Hf3ZrSSe7 (Cm) by PBE+D3(BJ) → average layer spacing d_avg 6.040 angstrom
RuCo3Si4 (R3), Al substituting for Si (next to 6 Co, 1 Ru and 6 Si), 12.5% Al by PBEsol → a 6.315 angstrom, unit-cell edge length c 7.891 angstrom, average nearest-neighbor distance at the 13-coordinate dopant site 2.604 angstrom, relative change in volume per atom 1.058 %